Calculated properties

## Ir(111), with a quarter layer of O in fcc hollows (2×2), Cl atom (bonded to Si) of intact adsorbed SiMe2Cl2, coverage 0.98 per nm²
r²SCAN ΔSCF on r²SCAN+rVV10 geometries results
remark: its lab check passed, but had no case like this; at best metastable, as a reacted form is lower; the hole is probably overscreened in this small cell
Cl 2p3/2 binding energy (referenced to the Fermi level, calibrated to one measured line): 199.75 eV

## 4H-SiC, pair made of Ge at the Si position and vanadium at the Si position, 4H polytype, charge 0, spin 1/2, on the hexagonal site of Si and the quasi-cubic site of Si, about Cs symmetry, nucleus: C with 3 Si at 1.86 to 1.89 Å and 1 V at 1.95 Å, 1.95 Å from the atom with the most spin
r²SCAN on HSE06 geometries results
remark: in a test radical the isotropic part was over 25% off the all-electron value
A_iso(¹³C): -16.9 MHz
dipolar ¹³C hyperfine coupling constant T (A∥ = a_iso + 2T): -1.07 MHz

## bare bixbyite Y2O3(111), recoil ejection of O from the surface, kick along the outward normal to the O atom, which has 3 O-Y bonds to the surface and is outermost, 1.94 nm² cell at 0 K
HSE06 on r²SCAN geometries results
remark: not checked against measurements
energy to remove a neutral O atom to infinity without relaxation: 9.27 eV

## Nb4N3 in #139, Pd diffusion by exchange with a vacancy, Nb-site substitutional–vacancy pair, vacancy also on the Nb site
RPBE on r²SCAN geometries results
remark: the same calculation in r2SCAN missed its lab check
activation energy of diffusion at a fixed vacancy concentration: 2.96 eV

## InGaZnO4, struck O lattice atom, layered, Ga/Zn-ordered structure, axes b < a < c, bonded to 2 Ga and 2 Zn, 182-atom cell at 0 K, kicked about 3° off the line of one of its bonds, towards that neighbour, 3° from pointing at a bonded neighbour, 82° from the c axis, on a line that passes 0.1 Å from the Ga atom 1.9 Å ahead, one trajectory after a recoil of 35.7 eV
r²SCAN molecular dynamics results
remark: may be off, as a trajectory didn't conserve energy well
excess potential energy over the defect-free crystal at t = 27.52 fs: 9.20 eV
excess potential energy over the defect-free crystal at t = 41.48 fs: 19.81 eV
excess potential energy over the defect-free crystal at t = 63.49 fs: 20.09 eV
excess potential energy over the defect-free crystal at t = 95.24 fs: 24.61 eV
excess potential energy over the defect-free crystal at t = 140.24 fs: 23.13 eV
excess potential energy over the defect-free crystal at t = 207.74 fs: 20.14 eV

## HCHO adsorbate on Ru(0001) precovered with acetylacetonate (acac) at an areal density of 2.5 nm⁻², 1.59 nm² cell, acac: acetylacetonate
optB88-vdW//rev-vdW-DF2 results
remark: the same calculation in rev-vdW-DF2 missed its lab check on clean surfaces; the clean surface's cell may differ in width
weakening of adsorption relative to the clean surface (positive if weaker): 0.09 eV

## Mo in #229, Ag_Mo, 108-atom host supercell
r²SCAN results
net Bader charge of silver: -0.61 e
shortest silver-molybdenum distance: 2.79 Å
displacement of Ag from the ideal lattice site: 0.00 Å
coordination number of Ag: 14
relaxation volume ΔV_rel: 1.5 Å3
mean diagonal elastic dipole component (P_11 + P_22 + P_33)/3: 2.5 eV

## amorphous indium gallium zinc oxide with an atomic ratio of In:Ga:Zn = 10:1:1, O atom (bonded to 4 In; 2.99 Å from the defect) at an O vacancy (charge 0; the missing O was bonded to 4 In; nearest metals In at 1.8 Å, In at 2.0 Å, In at 2.4 Å, In at 2.7 Å and In at 3.9 Å)
r²SCAN results
remark: such values missed their lab check; a learned potential made the glass
C_Q(¹⁷O): 1.74 MHz
electric field gradient asymmetry parameter: 0.72

## baddeleyite-type HfO2, Pb_Hf, charge -1, spin 1/2, about C1 symmetry, nucleus: O with 3 Hf at 2.12 to 2.21 Å and 1 Pb at 2.40 Å, 2.4 Å from the atom with the most spin
PBEsol on HSE06 geometries results
remark: this charge is never the stable one
¹⁷O isotropic hyperfine coupling constant: -24.4 MHz
A_dip(¹⁷O) (A∥ = A_iso + 2A_dip): -9.23 MHz
¹⁷O C_Q: -0.78 MHz
net spin within the atom's Voronoi cell: 0.066 electrons

## gas-phase ligand exchange NbH3Cp2 + AlCl3 → NbH2Cp2Cl + AlHCl2
ωB97X-D3(BJ) results
length of the newly formed Nb–Cl bond in the first product: 2.50 Å
first-product Mayer bond order for the newly created Nb–Cl bond: 0.84
net atomic charge of Nb in the first product by Hirshfeld partitioning: 0.50 e
distance between the newly bonded Al and H atoms in the second product: 1.56 Å
Al-H Mayer BO (bond formed, product 2): 0.96
q(Al) (Hirshfeld, second product): 0.54 e

## AlN(10-10) surface with every topmost Al capped by one NH2 and every topmost N by one H, Cl atom (bonded to Al) of intact adsorbed AlCl3, adsorbed at a surface density of 1.08 × 10¹⁴ per cm²
PBEsol ΔSCF on r²SCAN+rVV10 geometries results
remark: not checked against measurements
Cl 2p3/2 binding energy shift relative to Cl bonded to Al in gas-phase AlCl3: -4.22 eV

## mono-Cl-terminated Si(100)-(2×1) (one Cl bonded to each dimer atom), etch step Cl(g) → Cl (on its neighbour Si), with the surface's Si-Si parted (the first reaction of Cl• near the C-Si back bond of (*Si)2CCl2; once the site has reacted with 1 Cl2; C in place of the reacting Si atom), 1.18 nm² slab cell
r²SCAN+rVV10 results
remark: not checked against measurements; includes the strain of a crowded layer; the path was followed in a higher electronic state; without the halogen atom's spin-orbit coupling
energy change from the separated reactants to the product: -1.65 eV

## wurtzite GaN in P63mc, Mg on Ga's site next to S on N's site, charge 0
r²SCAN results
remark: such values missed their lab check
initial-state contribution to the N 1s XPS binding-energy shift from the pristine crystal, averaged over 3 atoms 2.4 Å from the defect centre: -0.85 eV
N 1s initial-state CLS (binding-energy scale, perfect-crystal reference) of one atom at a distance of 3.9 Å from the defect centre: 0.08 eV

## SiFCH3* dissociating to CH3* + SiF* on Si/Ti-terminated C54 TiSi2(131) in the a < b < c axis convention
harmonic transition-state theory on r²SCAN+rVV10//rev-vdW-DF2 results
remark: the same calculation in rev-vdW-DF2 missed its lab check on barriers; a reactant or product has no intact minimum
log10 of the reverse rate constant in s⁻¹ at 300 °C, per site at unit coverages: 8.2

## RuSi in #221, Ag_Si
optB86b-vdW on r²SCAN geometries results
remark: not checked against measurements; may not be converged with the cell's size
heat of solution of silver (references: bulk Ag and bulk Si): 2.13 eV

## amorphous indium gallium zinc oxide with an atomic ratio of In:Ga:Zn = 2:1:1, In atom (bonded to 6 O; to 5 O without the defect; 3.57 Å from the defect) at an O vacancy with one H 2.6 Å away (charge -1; as H on metal; the missing O was bonded to 2 In and 2 Zn; the metals nearest to the vacant site are Zn at 1.6 Å, In at 1.9 Å, In at 2.1 Å, Zn at 2.5 Å and Zn at 3.5 Å)
HSE06 on r²SCAN geometries results
remark: such values missed their lab check, which had only other elements; a learned potential made the glass; metals trap two of the electrons, and in HSE06 such forms are almost never as stable as charge +1; the sign means little, as η is near 1
¹¹⁵In nuclear quadrupole coupling constant (C_Q): 131 MHz

## elementary step C2H6* → C2H5* + H* on the Si-terminated (210) surface of HfSi (cell with b < c < a)
optB88-vdW//rev-vdW-DF2 results
remark: the same calculation in rev-vdW-DF2 missed its lab check
forward activation barrier from the adsorbed reactant: 1.13 eV
transition-state energy relative to the gas-phase reactant: 0.68 eV

## 1T-PtS2 monolayer, free-standing, with adjacent upper-face and lower-face S vacancies at minimum separation and one Sc atom, adatom at its adsorption site, supercell with 46 sheet atoms
HSE06+rVV10 on r²SCAN+rVV10 geometries results
absolute HOMO level on the vacuum scale, atom side: -5.67 eV
LUMO energy relative to the vacuum level on the atom's side: -4.79 eV

## the gas-phase ion-pair formation e⁻ + Cu(nacnac)(NCMe) → Cu(NCMe)⁻ (as loosely held pieces) + nacnac⁺ (rearranged) + e⁻, NCMe: acetonitrile, nacnac: N,N'-dimethyl-2,4-pentanediiminato
B2GP-PLYP-D3(BJ)//ωB97X-D3(BJ) results
remark: not checked against measurements
reaction threshold energy from thermochemistry at 0 K: 7.63 eV

## amorphous In-Zn-O with In:Zn = 2:1, O atom (bonded to 3 In and 1 Zn; 3.55 Å from the defect) at an O vacancy (charge +2; the missing O was bonded to 2 In and 1 Zn; nearest metals In at 2.4 Å, Zn at 2.6 Å, In at 2.8 Å, In at 3.0 Å and In at 3.1 Å)
r²SCAN results
remark: not checked against measurements; a learned potential made the glass; without the cell's charged background, about 0.2 eV higher per unit of positive charge; with the core hole its sign may differ
ΔE_B(O 1s, initial state) with respect to the pristine-film O average: -0.31 eV
defect-induced initial-state shift in the O 1s binding energy of the same atom: -0.11 eV

## N on Si's site with added H near the interface of pseudomorphic Si0.75Ge0.25 on Si(001), 7.9 Å from interface 1 on the Si0.75Ge0.25 side
HSE results
remark: one site in one model
total spin moment in charge state +1: 1 Bohr magnetons
max. Hirshfeld spin per atom (Ge, q = +1): 0.41 Bohr magnetons

## CuAl2 in I4/mcm, Nb on Al's site
r²SCAN results
remark: not checked against measurements
heat of solution of niobium (references: bulk Nb and bulk Al): 0.08 eV

## thermal ALD of Ni2Al3 on Al-terminated Ni2Al3(10-11) from Ni(dmap)2, then Al(CH3)2Cl, then H2, doses: 10 Pa for 2 s then 100 Pa for 10 s then 100 Pa for 10 s, with 5 s purges, dmap: 1-dimethylamino-2-propoxide
a mean-field microkinetic model on r²SCAN+rVV10//rev-vdW-DF2 (worse than guessing on published processes) results
remark: this model missed its lab check; growth from the precursor alone may be false; the precursor already loosens a ligand as it lands; the model has no sink for the precursor's carbon, so any that stays limits growth; saturation is unsure, as dense layers rebuild the surface; self-limited growth, off the film's composition, with solid C favoured
net per-cycle Al growth at 200 °C: 0.20 atoms/nm²
net per-cycle Ni growth at 200 °C: 0.47 atoms/nm²

## B1 MgO, Os_Mg, charge -1, spin 1/2, about D4h symmetry, nucleus: Mg with 6 O at 1.90 to 2.13 Å, 4.33 Å from the atom with the most spin, mean of 2 alike
HSE results
remark: the isotropic part lacks core polarization
isotropic HFCC of magnesium-25: -9.78 MHz
anisotropic ²⁵Mg hyperfine coupling constant b (A∥ = a + 2b): -0.54 MHz

## amorphous In-Ga-Zn oxide (In:Ga:Zn = 1:1:2), O atom (bonded to 3 In and 1 Zn; 3.17 Å from the defect) at an O vacancy (charge 0; the missing O was bonded to 2 In, 1 Ga and 1 Zn; nearest metals Ga at 1.6 Å, In at 1.9 Å, Zn at 2.3 Å, In at 2.7 Å and Ga at 3.0 Å)
HSE06 on r²SCAN geometries results
remark: such values missed their lab check; a learned potential made the glass; includes a lasting rearrangement of the glass
C_Q(¹⁷O): 3.34 MHz

## the aqueous cleavage of the Si-O bond of SiF3-OSi(OH)3 (a cluster model of SiO2) by H2O2 (keeping its O-O bond), 3 further explicit waters, etchant at 1 mol/L, associative path
ωB97M-V/C-PCM//B3LYP-D4 results
remark: this method missed its lab check; the change with temperature is unreliable
log10 of the Eyring rate constant per bond (s⁻¹) at 80 °C and 1 M etchant: 1.4

## beta-Ga2O3 in #12, C_O-Li_Ga associate, charge +2, on the O site with 3 Ga at 1.84 to 1.94 Å, the O site with 4 Ga at 1.87 to 2.07 Å and the Ga site with 6 O at 1.94 to 2.08 Å, atom: C with 2 O at 1.29 to 1.30 Å, 1 Ga at 2.12 Å and 1 Li at 2.39 Å, part of the defect
r²SCAN ΔSCF results
remark: such values missed their lab check; less sure, as charge may have moved towards the hole
C 1s BE shift referenced to the C_i defect with charge +4: -3.12 eV
final-state contribution to the C 1s core-level shift relative to interstitial C in charge state +4: -0.35 eV

## hydroxylated hexagonal La2O3(0001) surface with 10.0 OH/nm², band of the symmetric Si-C stretch of CH3 bonded to Si (one mode per cell) at the reacting site after the step O-H* + SiMe3(NMe2) → O-SiMe3* + HNMe2, 1.2 nm² per periodic cell
GGA-PBEsol results
remark: not checked against measurements; one of several forms of this termination; the product may have lower forms; rough, from few k-points
in-plane IR intensity per cell (x + y): 4.1 km/mol

## C in #227, S_C-Si_C associate, charge -1, spin 1/2, about Cs symmetry, nucleus: Si with 3 C at 1.72 to 1.73 Å and 1 S at 1.93 Å, part of the defect, 2.73 Å from the atom with the most spin
DD-PBE0 on HSE06 geometries results
net spin within the atom's Voronoi cell: 0.012 electrons

## ZB Zn0.67Mg0.33O containing yttrium dopants on 12.5% of cation sites and compensating cation vacancies at a site fraction of 6.25%, fully relaxed, single Zn23Mg16Y6O48 SQS
r²SCAN+rVV10 results
remark: not checked against measurements
a-axis lattice parameter: 4.582 Å

## gas-phase ligand exchange between SiH(CH3)3 and SiH3N(CH3)2 to give SiH(CH3)2(N(CH3)2) and SiH3CH3
transition-state theory with Eckart tunneling on ωB97M-V//ωB97X-D3(BJ) results
remark: not checked against measurements
log10 of the fraction of collisions leading to reaction at 100 °C (high-pressure limit): -33.3
log10 of the fraction of collisions leading to reaction at 200 °C (high-pressure limit): -27.8
log10 of the fraction of collisions leading to reaction at 300 °C (high-pressure limit): -24.2
log10 of the fraction of collisions leading to reaction at 400 °C (high-pressure limit): -21.7

## reaction 9 W(s) + WH2Cp2(g) → 10 WC(s) + 6 H2(g)
optB88-vdW//rev-vdW-DF2 results
remark: this method missed its lab check, putting depositions too far uphill
electronic energy of reaction: -6.27 eV
reaction free energy at 200 °C with each gas at 1 bar: -9.92 eV
reaction free energy at 300 °C with each gas at 1 bar: -10.41 eV
reaction free energy at 400 °C with each gas at 1 bar: -10.90 eV